Hf2ZrS3Se3 (Cm) / r2SCAN+D3(BJ) (remark: doubtful) / electron band mass: 0.56 mₑ
In3Sb2 (P-3m1), (10-10) surface, 8.5 Å film / DFT-HSE06 / electronic DOS in a window of about ±0.2 eV centered on the Fermi energy: 0.326 states/eV per atom
AuAg4Ga (Amm2), Sn substituting for Ga, 1 in 6 / optB88-vdW / electronic DOS in a window of about ±0.4 eV centered on the Fermi energy: 0.280 states/eV per atom
ScTa4Fe5 (P4/mmm), (110) surface, 8.6 Å film / HISS (remark: doubtful) / vacuum work function: 4.41 eV
In3P2Sb (Cmc21), (110) surface, 4.2 Å film / HISS+SOC (remark: doubtful: it includes the strain energy of another functional's geometry) / surface formation energy: 0.45 J/m^2
Al3Ag5 (11-20) (R3m), thickness t = 4.4 Å / HISS (remark: doubtful: the cells may differ in a second way, such as a distortion that only some of them made, so their differences needn't come from the stated change) / vacuum work function: 4.36 eV
Zn6Ir3Mg2 (001) (C2/m), thickness t = 9.5 Å / MS1 / vacuum work function: 3.93 eV
hexagonal magnesium diboride, molybdenum dopant on a magnesium site (MoMg), 1 in every 8 substituted / DFT-HSE06 (remark: doubtful: it includes the strain energy of another functional's geometry) / energy of substitution: -0.79 eV
PdPtCa2 (Fm-3m) / vdW-DF3-opt2 / electronic DOS in a window of about ±0.4 eV centered on the Fermi energy: 0.271 states/eV per atom
Ca4SrBaP2Sb2 (I4mm) / SevenNet-l3i5 (machine-learned potential) / vt (polycrystal): 1.789 km s⁻¹ / ΘD (elastic): 177.6 K
Nb2LaO6 (C2/m) / DFT-PBEsol / average volume per atom: 14.0 Å3/atom
Al4Ni2PtIr (100) (I4mm), thickness t = 6.1 Å / MACE-MPA-0 (machine-learned potential) / surface formation energy: 1.47 J/m^2
AlAg2Mn2S6, slab cut parallel to the (010) plane, about 10 Å thick, orientation given in the ordered crystal's axes, with selenium in place of the outermost sulfur / DFT-PBEsol / average nearest-neighbor distance: 2.298 Å / separation of the outermost nuclei along the surface normal: 9.037 Å / substituent–host NN distance in the slab: 2.325 Å
Sc9Mg3O2 (P-3m1), nickel dopant on a magnesium site (NiMg) (site 1 of 2), 1 in every 6 substituted / DFT-PBEsol / energy of substitution: 0.00 eV
Tl4C2SeS5 (C2) / DFT-PBEsol / average volume per atom: 24.1 Å3/atom
Ag9Cu9Al16In2 (Cm), middle pair / DFT-HSE06 (remark: doubtful: it includes the strain energy of another functional's geometry) / pair interaction energy E_int (negative values indicate attraction): -0.081 eV
BiZnCu, atomically thin sheet / DFT (LDA) / vacuum work function: 4.32 eV
RhLa8Ge5 (I-4), neutral interstitial nitrogen atom (N_i), pure-element reservoirs, 28-atom supercell / MACE-MPA-0 (machine-learned potential) / E_form: -1.59 eV
PdPt5 (P4/mmm), neutral platinum vacancy defect (VPt) (site 3 of 3), 24-atom supercell / DFT-r2SCAN / electronic DOS in a window of about ±0.4 eV centered on the Fermi energy: 1.443 states/eV per atom
FrZnAs (P63/mmc), neutral As-on-Zn antisite, 24-atom cell / DFT-r2SCAN (remark: doubtful: the moment doesn't fit the electron count, so bands are partly filled on this k-mesh) / total spin moment ms of the cell: 0.556 μB / largest on-site spin moment: 0.080 μB
ScHf2Si2 (P4/mbm) / DFT-PBEsol / second-order elastic constant C33: 181.2 GPa / second-order elastic constant C44: 116.9 GPa / polycrystalline Poisson's ratio ν (Hill average): 0.232 / vL (polycrystal): 5.384 km s⁻¹ / vt (polycrystal): 3.182 km s⁻¹ / ΘD (elastic): 402.0 K
BaSF (100) (C2/m), thickness t = 5.9 Å / vdW-DF3-opt1 / electron affinity: 1.70 eV
In2Ga4Te3S3 (Cm) / rVV10 / theoretical bandgap: 0.72 eV
GaIn4Mg6Ba6Ge (P-62m) / PET-MAD-S 1.6 (machine-learned potential) / Hill shear modulus: 13.57 GPa / isotropic Young's modulus in the Voigt–Reuss–Hill (VRH) scheme: 35.00 GPa / second-order elastic constant C11: 39.45 GPa / second-order elastic constant C12: 15.13 GPa / second-order elastic constant C13: 26.05 GPa / second-order elastic constant C33: 42.01 GPa